Simulation summary

At the r2SCAN+SOC level, the (11-20) face of Ti2NbMoC4 in R-3m (7.7 Å film) shows a density of states N(E) averaged over approximately EF ± 0.2 eV of 0.407 states/eV per atom. At the DFT-r2SCAN level, the (11-20) face of Mg4RhPd2Au in R-3m (4.5 Å film) (remark: doubtful) shows a density of states N(E) averaged over approximately EF ± 0.2 eV of 0.161 states/eV per atom. According to DFT-PBEsol, the (110) face of Ta3W2Ru in P4/mmm (9.0 Å film) has a density of states N(E) averaged over approximately EF ± 0.2 eV of 0.804 states/eV per atom. At the DFT-PBEsol level, the (110) surface of VMn2Co in Fm-3m (8.0 Å film) (remark: doubtful) shows a density of states N(E) averaged over approximately EF ± 0.2 eV of 1.025 states/eV per atom, a spin polarization near EF of 2.27 % and a largest single-site spin moment (m_max) of 2.589 μB. According to DFT-r2SCAN, TbPd2Ge2 in I4/mmm has a density of states N(E) averaged over approximately EF ± 0.2 eV of 0.661 states/eV per atom, a spin polarization near EF of -32.19 % and a largest single-site spin moment (m_max) of 6.007 μB. Experiment gives it an ordered moment of 8.4 μB (for Tb). According to DFT-HSE06, the (100) surface of HfTi2N2 in Immm (4.6 Å film) has a density of states N(E) averaged over approximately EF ± 0.2 eV of 0.487 states/eV per atom. At the vdW-DF3-opt1 level, the (001) face of Cu6Zn5Ge in P2/m (19.1 Å film) shows a density of states N(E) averaged over approximately EF ± 0.2 eV of 0.290 states/eV per atom. According to MGGAC, Mg3IrGa3Ge2 in P-62m has a density of states N(E) averaged over approximately EF ± 0.2 eV of 0.371 states/eV per atom. At the WC level, a (110) film of Mg4ZnGa (about 12 Å thick, with In for the outermost Ga) (remark: doubtful) shows a density of states N(E) averaged over approximately EF ± 0.2 eV of 0.467 states/eV per atom. At the DFT-HSE06 level, the (10-10) face of FeAl6Si2 in P-62m (5.8 Å film) shows a density of states N(E) averaged over approximately EF ± 0.2 eV of 0.210 states/eV per atom, a spin polarization near EF of 39.36 % and a largest single-site spin moment (m_max) of 2.168 μB. At the DFT-HSE06 level, LaCoGeN in P4/nmm shows a density of states N(E) averaged over approximately EF ± 0.2 eV of 0.280 states/eV per atom. According to r2SCAN+rVV10, the (100) surface of MgPt2Al in I4/mmm (10.2 Å film) has a density of states N(E) averaged over approximately EF ± 0.2 eV of 0.401 states/eV per atom. According to rev-vdW-DF2, Ta2ReS5Se in Cm has a density of states N(E) averaged over approximately EF ± 0.2 eV of 0.388 states/eV per atom. According to r2SCAN+rVV10, the (010) surface of WCo5Pt6 in Cmmm (11.3 Å film) has a density of states N(E) averaged over approximately EF ± 0.2 eV of 0.696 states/eV per atom, a spin polarization near EF of -39.24 % and a largest single-site spin moment (m_max) of 2.137 μB. At the DFT-r2SCAN level, the (10-10) face of CaAuAl in P-62m (18.5 Å film) shows a density of states N(E) averaged over approximately EF ± 0.2 eV of 0.469 states/eV per atom. At the TASK level, a sheet of TaFeTe2 in P3m1 (3 layers) shows a density of states N(E) averaged over approximately EF ± 0.2 eV of 0.253 states/eV per atom, a spin polarization near EF of -99.77 % and a largest single-site spin moment (m_max) of 2.014 μB.